Relaxed structures from a DFT study of a P vacancy near the interface of Al2O3 on In-terminated InP(001)

They can include metastable forms and reference structures, such as a clean host or a free molecule. Learned potentials proposed many of the starting structures, and made any amorphous part.

A periodic cell (Al58H2In56O98P47, charge -4, net moment 1 μB), relaxed in r2SCAN:
261
Lattice="11.8136 0 0 0 11.8136 0 0.3338 0.4991 31.6408" pbc="T T T"
O 7.923 10.859 0.125
In 0.536 0.111 0.155
In 9.004 3.092 0.176
In 11.444 6.457 0.247
In 2.801 3.288 0.303
In 6.085 0.044 0.465
In 8.921 9.263 1.03
In 2.943 9.032 1.087
P 4.565 4.808 1.482
P 7.435 1.796 1.716
P 10.243 4.729 1.652
P 7.264 7.537 1.781
P 1.434 1.802 1.877
P 10.663 10.785 1.942
P 1.381 7.343 1.952
P 4.522 10.684 2.059
In 5.857 3.307 3.112
In 9.016 0.393 3.269
In 0.212 3.71 3.335
In 8.832 6.151 3.258
In 2.931 0.429 3.378
In 2.837 5.538 3.406
In 5.92 9.009 3.428
In 0.061 9.077 3.381
P 10.445 1.946 4.676
P 7.35 4.681 4.724
P 4.304 7.517 4.685
P 7.487 10.632 4.686
P 4.405 1.959 4.772
P 10.434 7.495 4.783
P 1.55 10.61 4.805
In 2.802 3.808 6.002
In 0.26 5.662 5.988
In 5.907 0.322 6.102
In 11.853 0.39 6.147
In 8.87 3.225 6.188
In 5.906 6.217 6.18
In 2.981 9.055 6.232
In 8.97 9.117 6.153
P 1.582 1.909 7.544
P 1.422 7.554 7.596
P 7.421 7.706 7.641
P 4.46 10.632 7.626
P 10.406 10.65 7.632
P 7.393 1.733 7.66
P 10.328 4.706 7.677
P 4.501 4.753 7.726
In 2.963 0.347 9.027
In 8.902 0.273 9.102
In 5.954 3.241 9.13
In 11.842 3.224 9.077
In 2.972 6.227 9.106
In 8.898 6.223 9.103
In 11.865 9.117 9.061
In 5.932 9.174 9.103
P 1.495 10.65 10.548
P 4.451 1.762 10.595
P 10.374 1.763 10.596
P 1.486 4.733 10.597
P 7.439 4.739 10.61
P 4.468 7.676 10.604
P 10.382 7.679 10.617
P 7.418 10.623 10.608
In 2.964 3.252 12.037
In 2.932 9.133 12.002
In 5.958 0.317 12.058
In 11.838 0.281 12.062
In 8.932 3.276 12.057
In 5.952 6.201 12.074
In 11.845 6.189 12.104
In 8.882 9.133 12.07
P 4.436 10.592 13.445
P 1.482 1.802 13.547
P 7.443 1.823 13.536
P 4.469 4.698 13.532
P 10.311 10.65 13.545
P 10.391 4.694 13.625
P 7.447 7.641 13.599
P 1.496 7.699 13.594
In 3.007 0.281 14.89
In 5.938 9.206 14.94
In 8.885 0.349 15.04
In 5.916 3.225 15.033
In 2.965 6.127 15
In 11.695 9.108 15.03
In 11.86 3.23 15.144
In 8.925 6.158 15.12
P 4.615 1.517 16.432
P 4.576 7.594 16.416
P 1.396 10.741 16.352
P 7.209 10.836 16.446
P 10.405 1.676 16.642
P 7.423 4.606 16.61
P 1.56 4.721 16.582
P 10.431 7.569 16.664
In 2.862 9.038 17.442
In 8.744 9.185 17.478
In 3.021 2.971 17.639
In 6.286 6.439 17.945
In 8.828 3.006 18.146
In 0.326 0.429 18.162
In 6.002 0.382 18.431
In 0.206 6.087 18.429
O 1.434 7.832 18.385
O 7.265 8.115 18.579
O 1.509 2.018 18.798
O 7.768 1.394 19.136
O 4.427 3.261 19.17
H 9.567 4.051 19.314
O 2.61 10.068 19.318
O 8.592 10.216 19.373
O 3.444 5.963 19.677
O 4.274 0.624 19.767
Al 1.261 8.867 19.772
O 5.578 10.177 19.842
Al 7.102 9.272 19.916
O 0.746 4.574 19.985
Al 4.629 4.768 19.999
O 6.111 5.766 19.97
O 11.383 9.301 20.028
O 11.519 11.753 20.087
Al 1.116 2.894 20.265
Al 10.079 10.618 20.318
Al 3.924 10.773 20.305
Al 4.348 2.175 20.749
O 11.76 6.963 20.759
Al 7.946 1.38 20.942
O 11.395 2.428 21.022
O 6.228 2.124 21.122
Al 3.096 6.76 21.143
O 2.272 8.277 21.125
O 9.512 0.424 21.332
O 2.592 2.872 21.261
Al 0.454 5.479 21.439
O 7.147 8.196 21.382
Al 6.194 6.671 21.535
O 4.751 3.973 21.597
Al 10.937 8.33 21.558
O 9.536 9.552 21.648
O 8.511 3.022 21.704
Al 11.357 0.751 21.781
O 3.147 10.61 21.996
Al 10.242 3.226 22.145
Al 6.671 3.629 22.124
O 7.286 11.902 22.124
O 2.135 5.616 22.171
O 4.54 6.878 22.154
O 4.255 1.121 22.355
O 10.898 4.861 22.416
O 1.214 0.863 22.559
Al 3.054 4.027 22.609
O 6.9 5.396 22.56
Al 2.143 9.216 22.637
O 9.821 7.373 22.671
Al 8.427 8.546 22.696
O 0.326 9.047 22.714
Al 5.934 1.014 22.802
Al 8.934 11.465 22.998
Al 2.83 12.093 23.012
O 10.827 11.436 23.214
O 10.945 2.286 23.476
O 6.47 2.623 23.566
Al 10.21 5.99 23.662
O 1.577 3.687 23.774
O 2.864 8.074 23.81
O 4.126 4.699 23.887
O 8.497 9.951 23.881
Al 0.995 1.999 23.969
Al 3.774 6.515 23.977
O 7.562 7.669 24.034
Al 11.76 10.215 24.013
O 8.792 1.068 24.142
Al 7.183 5.977 24.257
O 1.777 10.314 24.266
O 8.889 5.157 24.45
O 2.758 1.206 24.551
O 11.681 6.319 24.617
O 6.119 12.191 24.57
Al 7.29 1.686 24.79
Al 1.141 5.055 24.895
O 5.266 6.798 24.876
Al 10.244 1.606 25.114
Al 2.375 8.943 25.277
Al 8.131 8.92 25.306
O 12.032 1.361 25.42
Al 4.993 4.535 25.417
O 6.737 4.727 25.429
O 2.574 5.912 25.396
O 10.966 9.539 25.428
O 6.314 9.528 25.574
O 9.417 7.556 25.768
Al 8.474 4.096 25.909
Al 11.333 7.733 25.903
O 10.177 3.293 25.992
Al 3.659 1.366 26.083
O 4.58 2.934 26.135
Al 5.369 8.129 26.064
Al 6.044 11.205 26.055
O 7.792 2.459 26.223
O 1.212 8.284 26.397
O 3.697 8.71 26.392
O 9.692 0.426 26.486
O 1.011 4.23 26.471
O 4.526 11.764 26.722
O 8.544 9.699 26.894
Al 10.234 10.492 26.905
Al 0.731 0.941 27.02
O 4.464 5.296 27.028
Al 2.585 5.047 27.183
O 11.075 6.512 27.237
O 6.533 7.425 27.238
O 2.369 1.408 27.326
Al 11.378 3.56 27.279
Al 9.309 6.625 27.265
O 12.051 11.137 27.26
O 8.622 5.03 27.434
O 6.907 12.048 27.394
Al 8.395 1.25 27.598
Al 2.566 8.049 27.787
Al 4.793 3.595 27.911
O 11.495 1.95 28.042
O 1.882 6.391 28.131
Al 5.538 6.302 28.29
Al 7.598 8.849 28.257
O 3.061 3.752 28.386
O 10.774 9.417 28.416
O 4.868 2.003 28.597
O 6.136 4.593 28.641
Al 12.047 6.111 28.635
O 4.122 7.499 28.568
O 5.999 9.671 28.578
Al 5.369 12.084 28.554
O 8.503 2.647 28.719
O 8.809 7.477 28.661
O 11.654 4.397 28.847
Al 0.386 10.336 28.807
Al 7.869 4.229 28.906
O 1.976 9.48 28.886
Al 3.055 1.874 28.986
O 9.221 12.114 29.043
O 3.67 11.881 29.35
Al 10.684 1.188 29.463
Al 5.144 8.531 29.587
Al 9.956 8.425 29.691
O 8.408 9.551 29.732
O 11.415 7.124 29.845
O 6.149 7.101 29.895
O 11.788 11.663 29.937
Al 3.002 10.455 30.031
Al 8.057 11.219 30.031
O 6.445 11.994 30.027
O 1.679 2.076 30.109
Al 0.576 3.464 30.226
O 8.172 4.838 30.551
O 10.891 2.474 30.73
O 4.159 9.326 30.753
H 4.165 2.828 30.867
O 1.342 4.707 31.173
O 10.36 8.584 31.415
O 2.096 10.776 31.481
In 6.831 6.18 31.633

A periodic cell (Al58H2In56O98P47, charge -3), relaxed in r2SCAN:
261
Lattice="11.8136 0 0 0 11.8136 0 0.3338 0.4991 31.6408" pbc="T T T"
In 0.539 0.042 0.118
O 7.94 10.82 0.128
In 9.055 3.086 0.235
In 11.495 6.319 0.246
In 2.796 3.302 0.302
In 6.105 0.019 0.453
In 8.951 9.21 1.011
In 2.949 8.983 1.061
P 4.581 4.798 1.491
P 7.427 1.784 1.71
P 1.501 1.678 1.795
P 10.376 4.627 1.795
P 7.323 7.475 1.805
P 10.67 10.751 1.939
P 1.392 7.303 1.969
P 4.545 10.625 2.021
In 5.844 3.267 3.142
In 8.973 0.332 3.245
In 8.881 6.09 3.304
In 2.994 0.38 3.374
In 0.252 3.282 3.412
In 3.088 5.811 3.413
In 5.99 9.022 3.403
In 0.074 9.061 3.397
P 10.335 1.833 4.739
P 7.321 4.683 4.741
P 7.472 10.639 4.716
P 4.338 1.991 4.777
P 10.434 7.506 4.823
P 4.39 7.65 4.764
P 1.534 10.627 4.805
In 2.285 3.968 5.52
In 5.875 0.383 6.096
In 11.828 0.362 6.206
In 8.844 3.257 6.214
In 5.845 6.164 6.241
In 8.927 9.108 6.188
In 0.263 5.965 6.267
In 2.984 9.154 6.268
P 1.545 1.97 7.48
P 4.247 4.651 7.524
P 7.353 1.78 7.686
P 10.294 4.741 7.722
P 7.369 7.693 7.667
P 10.346 10.65 7.672
P 4.461 10.702 7.67
P 1.473 7.732 7.757
In 2.911 0.43 9.008
In 5.81 3.317 9.034
In 8.852 0.306 9.12
In 11.821 3.217 9.072
In 2.996 6.194 9.087
In 8.839 6.232 9.146
In 5.906 9.192 9.123
In 11.812 9.211 9.166
P 4.419 1.805 10.597
P 10.35 1.767 10.626
P 7.34 4.74 10.6
P 1.458 4.75 10.593
P 4.453 7.671 10.621
P 10.348 7.688 10.648
P 7.398 10.633 10.638
P 1.482 10.729 10.599
In 5.923 0.345 12.043
In 2.932 3.282 12.035
In 8.87 3.287 12.027
In 2.917 9.155 11.99
In 11.808 0.307 12.127
In 5.931 6.218 12.112
In 11.824 6.194 12.103
In 8.864 9.145 12.097
P 4.426 10.604 13.45
P 7.421 1.825 13.543
P 1.464 1.849 13.582
P 4.43 4.713 13.57
P 10.352 4.698 13.611
P 7.457 7.641 13.643
P 1.484 7.707 13.594
P 10.309 10.613 13.617
In 2.993 0.302 14.875
In 5.945 9.226 14.934
In 8.871 0.359 15.043
In 5.899 3.229 15.032
In 2.954 6.177 15.018
In 11.802 3.252 15.147
In 11.731 9.075 15.087
In 8.916 6.122 15.15
P 4.61 1.512 16.432
P 4.584 7.627 16.426
P 1.384 10.777 16.362
P 7.252 10.804 16.465
P 7.391 4.605 16.632
P 1.534 4.743 16.593
P 10.373 1.697 16.654
P 10.47 7.484 16.736
In 2.938 9.151 17.425
In 8.786 9.148 17.519
In 3.019 2.972 17.637
In 6.283 6.461 17.951
In 0.289 0.459 18.16
In 8.805 3.026 18.16
In 6.025 0.377 18.426
O 1.49 7.953 18.368
In 0.432 6.181 18.458
O 7.285 8.117 18.603
O 1.497 2.032 18.776
O 7.769 1.408 19.143
O 4.42 3.296 19.155
H 9.555 4.088 19.308
O 2.666 10.147 19.316
O 8.611 10.235 19.369
O 3.361 5.965 19.673
O 4.307 0.66 19.758
Al 1.313 8.999 19.751
O 5.612 10.216 19.841
O 0.676 4.585 19.913
Al 7.124 9.289 19.931
Al 4.585 4.8 19.997
O 6.056 5.809 19.965
O 11.42 9.333 20.015
O 11.524 11.78 20.098
Al 1.095 2.908 20.237
Al 10.091 10.642 20.328
Al 3.97 10.822 20.327
O 11.693 6.923 20.634
Al 4.352 2.209 20.739
Al 7.939 1.394 20.951
O 11.385 2.452 21.01
O 6.226 2.153 21.125
Al 3.056 6.775 21.149
O 2.244 8.3 21.103
O 2.568 2.904 21.229
O 9.506 0.431 21.34
Al 0.405 5.472 21.402
O 7.139 8.208 21.391
Al 6.173 6.69 21.54
Al 10.947 8.32 21.509
O 4.724 3.989 21.586
O 9.545 9.526 21.611
O 8.506 3.033 21.708
Al 11.353 0.781 21.807
O 3.167 10.612 21.997
Al 10.233 3.232 22.149
Al 6.667 3.645 22.131
O 2.076 5.616 22.136
O 4.51 6.874 22.142
O 7.275 11.919 22.125
O 4.245 1.141 22.339
O 10.888 4.864 22.414
O 1.223 0.871 22.552
Al 3.032 4.042 22.595
O 6.883 5.411 22.556
O 9.846 7.364 22.643
Al 2.141 9.22 22.635
Al 8.449 8.54 22.686
O 0.323 9.024 22.691
Al 5.922 1.031 22.805
Al 8.927 11.482 23.008
Al 2.834 12.096 23.005
O 10.825 11.426 23.207
O 10.95 2.256 23.449
O 6.457 2.635 23.573
Al 10.205 5.999 23.672
O 1.581 3.684 23.769
O 2.863 8.066 23.794
O 4.121 4.7 23.881
O 8.518 9.95 23.865
Al 1.011 1.994 23.973
Al 3.791 6.52 24
O 7.598 7.667 24.026
Al 11.749 10.19 23.995
O 8.785 1.08 24.143
O 1.769 10.3 24.244
Al 7.165 5.99 24.264
O 8.884 5.154 24.442
O 2.764 1.188 24.55
O 11.69 6.315 24.61
O 6.11 12.196 24.567
Al 7.28 1.692 24.798
O 5.304 6.824 24.846
Al 1.15 5.057 24.89
Al 10.249 1.596 25.112
Al 2.384 8.939 25.265
Al 8.158 8.915 25.301
O 12.038 1.36 25.416
Al 5.006 4.463 25.393
O 6.739 4.713 25.416
O 2.584 5.917 25.39
O 10.975 9.523 25.422
O 6.345 9.525 25.569
O 9.44 7.537 25.759
Al 8.482 4.09 25.902
Al 11.351 7.723 25.902
O 10.189 3.286 25.971
Al 6.055 11.196 26.048
Al 3.666 1.328 26.083
O 4.604 2.881 26.125
Al 5.397 8.13 26.065
O 7.798 2.457 26.23
O 1.23 8.273 26.387
O 3.717 8.704 26.367
O 1.028 4.22 26.458
O 9.702 12.225 26.473
O 4.534 11.731 26.725
O 8.573 9.679 26.897
Al 10.252 10.478 26.91
Al 0.733 0.925 27.016
O 4.494 5.258 26.994
Al 2.61 5.03 27.169
O 11.099 6.496 27.23
O 6.574 7.401 27.216
O 2.376 1.381 27.321
Al 11.391 3.546 27.264
Al 9.332 6.605 27.259
O 12.057 11.119 27.251
O 8.644 5.01 27.433
O 6.916 12.041 27.382
Al 8.41 1.232 27.594
Al 2.592 8.03 27.764
Al 4.819 3.571 27.903
O 11.498 1.937 28.031
O 1.912 6.374 28.119
Al 5.578 6.27 28.26
Al 7.642 8.822 28.263
O 3.084 3.734 28.362
O 10.805 9.382 28.424
O 4.162 7.473 28.524
O 4.882 1.984 28.6
O 6.172 4.563 28.627
Al 12.077 6.088 28.62
O 6.042 9.636 28.575
Al 5.386 12.069 28.555
O 8.554 2.624 28.718
O 8.842 7.446 28.664
O 11.675 4.378 28.832
Al 0.41 10.316 28.797
Al 7.909 4.204 28.919
O 2.004 9.461 28.854
Al 3.065 1.861 28.974
O 9.232 12.08 29.029
O 3.689 11.862 29.354
Al 10.674 1.188 29.452
Al 5.174 8.494 29.568
Al 9.999 8.376 29.705
O 8.45 9.515 29.746
O 6.172 7.061 29.881
O 11.455 7.078 29.851
O 11.793 11.656 29.912
Al 3.029 10.418 30.008
Al 8.08 11.183 30.031
O 6.47 11.966 30.017
O 1.699 2.078 30.096
Al 0.58 3.447 30.218
O 8.212 4.808 30.577
O 10.901 2.463 30.729
O 4.177 9.28 30.73
H 4.19 2.931 30.831
O 1.315 4.714 31.175
O 10.38 8.479 31.441
O 2.088 10.698 31.445
In 6.851 6.163 31.632

A periodic cell (Al58H2In56O98P47, charge -3), relaxed in r2SCAN:
261
Lattice="11.8136 0 0 0 11.8136 0 0.3338 0.4991 31.6408" pbc="T T T"
O 7.93 10.856 0.124
In 0.532 0.108 0.151
In 8.998 3.092 0.175
In 11.441 6.457 0.243
In 2.795 3.286 0.298
In 6.09 0.036 0.468
In 8.922 9.258 1.032
In 2.942 9.028 1.077
P 4.567 4.793 1.487
P 7.44 1.786 1.721
P 10.248 4.723 1.652
P 7.27 7.525 1.784
P 1.44 1.794 1.879
P 1.383 7.337 1.945
P 10.669 10.774 1.948
P 4.526 10.67 2.058
In 5.863 3.294 3.118
In 9.021 0.38 3.274
In 0.211 3.693 3.332
In 8.837 6.138 3.261
In 2.937 0.416 3.379
In 2.844 5.542 3.399
In 5.923 8.995 3.428
In 0.068 9.063 3.385
P 10.453 1.929 4.686
P 7.359 4.665 4.733
P 4.313 7.502 4.695
P 7.492 10.615 4.694
P 4.41 1.945 4.78
P 10.443 7.476 4.791
P 1.56 10.594 4.811
In 2.809 3.795 5.999
In 0.258 5.63 5.992
In 5.912 0.302 6.112
In 11.864 0.372 6.152
In 8.875 3.205 6.195
In 5.916 6.2 6.184
In 2.988 9.039 6.237
In 8.979 9.099 6.158
P 1.594 1.888 7.557
P 1.435 7.53 7.605
P 4.471 10.607 7.647
P 10.418 10.63 7.641
P 7.404 1.71 7.678
P 4.51 4.734 7.732
P 10.335 4.67 7.702
P 7.434 7.685 7.654
In 2.97 0.326 9.038
In 8.916 0.246 9.112
In 5.96 3.222 9.132
In 11.853 3.187 9.094
In 2.989 6.209 9.112
In 8.904 6.198 9.111
In 5.949 9.149 9.117
In 11.879 9.096 9.063
P 4.461 1.744 10.611
P 10.394 1.717 10.632
P 1.498 4.713 10.605
P 7.442 4.717 10.63
P 4.49 7.646 10.631
P 10.397 7.656 10.624
P 1.506 10.626 10.57
P 7.439 10.595 10.632
In 2.973 3.238 12.04
In 2.956 9.117 12.007
In 11.853 0.234 12.105
In 5.971 0.296 12.059
In 8.94 3.245 12.056
In 5.97 6.176 12.107
In 11.856 6.167 12.101
In 8.908 9.102 12.082
P 7.459 1.794 13.55
P 4.459 10.571 13.461
P 1.493 1.798 13.568
P 4.467 4.677 13.569
P 10.401 4.672 13.626
P 7.491 7.609 13.635
P 1.514 7.673 13.601
P 10.342 10.572 13.613
In 3.023 0.27 14.88
In 5.98 9.19 14.938
In 8.906 0.32 15.042
In 5.933 3.197 15.038
In 2.986 6.142 15.017
In 11.842 3.209 15.147
In 8.944 6.094 15.149
In 11.76 9.044 15.094
P 4.628 1.491 16.439
P 4.604 7.601 16.429
P 1.406 10.756 16.365
P 7.272 10.783 16.462
P 7.416 4.585 16.633
P 1.558 4.718 16.588
P 10.398 1.666 16.653
P 10.486 7.462 16.74
In 2.959 9.129 17.432
In 8.806 9.132 17.526
In 3.031 2.949 17.641
In 6.305 6.442 17.952
In 0.31 0.436 18.171
In 8.827 3 18.156
In 6.03 0.359 18.433
In 0.45 6.166 18.45
O 1.495 7.946 18.366
O 7.294 8.109 18.602
O 1.499 2.026 18.781
O 7.766 1.402 19.142
O 4.417 3.3 19.158
H 9.579 4.062 19.3
O 2.664 10.143 19.312
O 8.607 10.238 19.363
O 3.345 5.968 19.673
Al 1.304 8.996 19.745
O 4.301 0.663 19.759
O 5.609 10.222 19.825
O 0.668 4.585 19.911
Al 7.122 9.289 19.921
Al 4.571 4.806 19.998
O 6.043 5.813 19.965
O 11.41 9.335 20.001
O 11.521 11.782 20.106
Al 1.089 2.907 20.237
Al 10.084 10.649 20.327
Al 3.962 10.827 20.326
O 11.691 6.929 20.631
Al 4.346 2.213 20.742
Al 7.929 1.403 20.951
O 11.377 2.457 21.008
O 6.217 2.162 21.12
Al 3.043 6.782 21.148
O 2.234 8.308 21.102
O 2.56 2.911 21.231
O 9.496 0.438 21.336
Al 0.395 5.477 21.399
O 7.127 8.216 21.384
Al 6.159 6.7 21.538
Al 10.938 8.324 21.502
O 4.713 3.997 21.588
O 9.538 9.528 21.604
O 8.496 3.042 21.703
Al 11.342 0.789 21.812
O 3.157 10.621 21.994
Al 10.222 3.239 22.145
Al 6.653 3.654 22.128
O 2.064 5.623 22.134
O 4.497 6.886 22.138
O 7.264 11.929 22.123
O 4.236 1.148 22.342
O 10.876 4.871 22.41
O 1.212 0.881 22.555
Al 3.019 4.051 22.598
O 6.869 5.42 22.552
O 9.833 7.369 22.636
Al 2.127 9.231 22.632
Al 8.438 8.547 22.679
O 0.309 9.035 22.685
Al 5.912 1.039 22.808
Al 8.914 11.496 23.007
Al 2.823 12.104 23.009
O 10.811 11.435 23.205
O 10.937 2.265 23.446
O 6.448 2.645 23.568
Al 10.191 6.006 23.668
O 1.565 3.696 23.77
O 2.845 8.08 23.794
O 4.103 4.717 23.88
O 8.502 9.96 23.854
Al 1.002 2.005 23.976
Al 3.766 6.533 23.999
O 7.578 7.679 24.017
Al 11.733 10.199 23.991
O 8.774 1.094 24.141
O 1.753 10.313 24.24
Al 7.151 6.001 24.258
O 8.866 5.165 24.436
O 6.102 0.395 24.567
O 2.75 1.204 24.552
O 11.668 6.327 24.612
Al 7.269 1.706 24.797
O 5.279 6.837 24.847
Al 1.13 5.069 24.893
Al 10.234 1.617 25.115
Al 8.133 8.93 25.291
Al 2.361 8.951 25.265
O 12.023 1.38 25.418
Al 4.982 4.497 25.4
O 6.718 4.732 25.415
O 2.561 5.935 25.387
O 10.954 9.539 25.417
O 6.319 9.541 25.558
O 9.414 7.556 25.756
Al 8.463 4.109 25.899
Al 11.326 7.738 25.903
O 10.172 3.307 25.975
Al 3.65 1.351 26.089
O 4.577 2.912 26.125
Al 5.368 8.149 26.059
Al 6.04 11.211 26.051
O 7.783 2.475 26.226
O 1.204 8.293 26.39
O 3.69 8.72 26.371
O 9.683 0.434 26.475
O 1.008 4.238 26.464
O 4.518 11.751 26.72
O 8.543 9.704 26.882
Al 10.229 10.499 26.901
Al 0.72 0.948 27.019
O 4.458 5.286 26.999
Al 2.581 5.05 27.181
O 11.07 6.514 27.233
O 6.534 7.429 27.222
O 2.36 1.405 27.326
Al 11.371 3.568 27.272
Al 9.303 6.629 27.259
O 12.041 11.142 27.25
O 8.613 5.035 27.426
O 6.901 12.058 27.387
Al 8.39 1.256 27.598
Al 2.56 8.055 27.775
Al 4.789 3.591 27.904
O 11.482 1.957 28.035
O 1.878 6.397 28.123
Al 7.598 8.855 28.248
Al 5.537 6.302 28.27
O 3.058 3.753 28.377
O 10.769 9.419 28.408
O 4.123 7.501 28.54
O 4.864 2 28.59
O 6.13 4.594 28.625
Al 12.044 6.115 28.632
O 5.994 9.673 28.562
Al 5.367 12.081 28.557
O 8.506 2.653 28.717
O 8.804 7.482 28.654
O 11.652 4.401 28.842
Al 0.381 10.34 28.799
Al 7.864 4.232 28.902
O 1.972 9.485 28.873
Al 3.051 1.873 28.987
O 9.218 12.116 29.034
O 3.668 11.882 29.349
Al 10.678 1.195 29.46
Al 5.14 8.53 29.571
Al 9.953 8.428 29.686
O 8.404 9.554 29.723
O 11.412 7.128 29.841
O 6.14 7.097 29.883
O 11.784 11.668 29.929
Al 2.997 10.454 30.024
Al 8.06 11.221 30.03
O 6.446 11.992 30.027
O 1.673 2.078 30.106
Al 0.57 3.467 30.224
O 8.16 4.837 30.552
O 10.886 2.478 30.728
O 4.152 9.319 30.74
H 4.157 2.839 30.851
O 1.338 4.708 31.172
O 10.354 8.583 31.411
O 2.093 10.774 31.476
In 6.821 6.184 31.628
